Calculations on an In vacancy with added 3 H near the interface of amorphous HfO2 on amorphous In2O3 (3.0 Å into the amorphous In2O3 from interface 1) with DFT-HSE06 (remark: one site in one model; a metastable level; the glass itself may hold the carrier; includes a wider rearrangement of the stack; an unsure charge correction; this method missed its lab check) yield a trap energy E_T − E_V for the +6/+4 transition, with respect to the a-In2O3 valence band of 1.95 eV.